trigonal Al6PAs2Sb3 [P3m1], ε_biax = +2.25% in the (0001) plane, all other strains zero
functional: PBEsol
remark: without LO-TO splitting
highest Γ-point phonon frequency: 408 cm^-1

rhombohedral Cd2SSe [R3m], +0.5% isotropic strain within the (0001) plane
functional: Stillinger-Weber (force field)
remark: without LO-TO splitting
highest Γ-point phonon frequency: 361 cm^-1

In2SeS, nanosheet, in-plane strain: +1.2%, biaxial
functional: PET-MAD-S 1.6 (machine-learned potential)
remark: without LO-TO splitting
highest Γ-point phonon frequency: 271 cm^-1

cubic perovskite yttrium orthoaluminate [Pm-3m]
functional: PBEsol
remark: without LO-TO splitting
highest Γ-point phonon frequency: 796 cm^-1

cubic ScGa3N4 [Pm-3m]
functional: PBE
remark: without LO-TO splitting
highest Γ-point phonon frequency: 560 cm^-1

tetragonal In2PAs [P-4m2]
functional: PBE
remark: without LO-TO splitting
highest Γ-point phonon frequency: 280 cm^-1

SbNbS4 [P-6m2]
functional: rVV10
remark: without LO-TO splitting
highest Γ-point phonon frequency: 356 cm^-1

monoclinic In2GeSiO7 [Cm]
functional: PBEsol
remark: without LO-TO splitting
highest Γ-point phonon frequency: 1055 cm^-1

orthorhombic Ca2GaIn [Amm2]
functional: PET-OMAD-S (machine-learned potential)
remark: without LO-TO splitting
highest Γ-point phonon frequency: 195 cm^-1

cubic ScPb2SbO6 [Fm-3m]
functional: SevenNet-0 (machine-learned potential)
remark: without LO-TO splitting
highest Γ-point phonon frequency: 757 cm^-1

Mg4CdTe5 [R3m]
functional: MACE-MPA-0 (machine-learned potential)
remark: without LO-TO splitting
highest Γ-point phonon frequency: 249 cm^-1

InSbSeTe2, sheet, on the lattice of BiSbSeTe2
functional: PBEsol
remark: without LO-TO splitting
highest Γ-point phonon frequency: 176 cm^-1